DFT results

Compound & Space group & System & Theory & Remark & Result \\
\hline
FeGeF6 & P-1 & at 600 K & r²SCAN+U & - & lattice thermal conductivity along the a axis within a single 100 nm grain 2.1 W/(m·K); phonon thermal conductivity in the b direction inside one 100 nm grain 2.0 W/(m·K); single-grain lattice thermal conductivity κ$_l$ (c axis, 100 nm grain) 2.3 W/(m·K) \\
half-Heusler titanium nickel stannide & - & - & r2SCAN & - & frequency of the most intense Raman mode 252 1/cm; percentage share of the strongest Raman line in the spectrum's area 65; Raman scattering efficiency S of the strongest mode 9900 ×10⁻⁹ per cm per sr; sum of the scattering efficiencies of all Raman lines 15000 ×10⁻⁹ per cm per sr; ⟨ε$_∞$⟩ 21.45 \\
Hf1 N2 Sc1 & P4/mmm & - & r2SCAN & - & maximum phonon energy 75 meV \\
Ca2 Co1 Nb1 O6 & P2$_1$/c & - & r²SCAN+U & - & rms vibrational amplitude of Ca in the a direction at 298 K 0.080 Å; rms displacement u$_{rms}$ of Ca along [010] at T = 298 K 0.082 Å; Ca c-axis RMS displacement at 298 K 0.080 Å; rms vibrational amplitude of Co in the a direction at 298 K 0.049 Å; rms displacement u$_{rms}$ of Co along [010] at T = 298 K 0.049 Å; Co c-axis RMS displacement at 298 K 0.049 Å \\
Mg1 Nb4 O10 & P1 & - & r2SCAN & - & ⟨ε$_∞$⟩ 8.60 \\
Ba3 Cr2 Mo1 O9 & P6$_3$/mmc & at T = 300 K & r²SCAN+U & - & frequency at 50% cumulative lattice thermal conductivity for 100 nm grains 73 1/cm; frequency at 90% cumulative lattice thermal conductivity for 100 nm grains 276 1/cm \\
Ba3 P4 Zn2 & C2/m & - & r²SCAN+rVV10 & - & average on-site harmonic force constant for barium 75 N/m; average on-site harmonic force constant for zinc 75 N/m; average on-site harmonic force constant for phosphorus 103 N/m \\
Au4Al3 & I4/mmm & - & PBEsol+SOC & - & electron-phonon resistivity at 300 K 21.0 μΩ-cm \\
CuZn2AlTe4 & I-42m & electrons & HSE06+SOC & - & absolute Seebeck coefficient S(T = 300 K) at doping level N = 1e+18 cm⁻³ -251 μV/K; absolute Seebeck coefficient S(T = 300 K) at doping level N = 1e+19 cm⁻³ -116 μV/K; absolute Seebeck coefficient S(T = 300 K) at doping level N = 1e+20 cm⁻³ -80 μV/K; absolute Seebeck coefficient S(T = 300 K) at doping level N = 1e+21 cm⁻³ -53 μV/K \\
FeSi-type RuSi & P213 & - & r2SCAN & - & d$_{NN}$(Ru–Si) 2.38 Å \\
Bi2 Cl7 Tl1 & P$\bar{1}$ & - & r²SCAN+rVV10 & - & rms vibrational amplitude of Cl in the a direction at 298 K 0.184 Å; rms displacement u$_{rms}$ of Cl along [010] at T = 298 K 0.177 Å; Cl c-axis RMS displacement at 298 K 0.181 Å \\
Cd4 Se3 Te1 & P$\bar{4}$3m & - & r2SCAN & - & hole Fröhlich polaron binding energy 22 meV; Fröhlich polaron binding energy E$_p$ (electron) 8 meV \\
β-manganese(IV) oxide & - & at T = 600 K & r²SCAN+U & - & lattice heat conductivity 26 W/(m·K); k$_L$ (no isotope scattering) 26 W/(m·K); κ$_L$ at 100 nm grain size 18 W/(m·K); lattice thermal diffusivity α$_L$ 6.4 mm²/s; heat capacity at constant volume (C$_v$) 4.03 MJ/(m³ K); heat-capacity-weighted mean anharmonic linewidth relative to frequency (%) 1.5 \\
AgAuCl4 & C2/c & - & HSE06+SOC & - & intrinsic conductivity per unit relaxation time (σ/τ) at T = 900 K 8.3e-05 ×10¹⁸ per Ω m s \\
CaMoSbO6 & C2/c & - & r²SCAN+U and HSE06 & - & high-frequency relative permittivity 4.03; ionic permittivity 11.3; refraction index 2.01; linear birefringence 0.415; reflectivity below the band gap 0.112; electronic part of the polarisability (α$_{el}$) 14.4 Å³ per formula unit \\
F11 In2 Zr1 & Ibam & - & r2SCAN & has imaginary modes; without LO-TO splitting & ω$_{max}$(Γ) 621 1/cm \\